Computed values

At the r2SCAN level, BaSrTi2O6 (space group Fm-3m) shows a shear modulus of 121 GPa and a Young's modulus of 297 GPa.
According to PBE, trigonal MgTi₂H₆ (space group #164) has a shear modulus of 51 GPa and a Young's modulus of 131 GPa.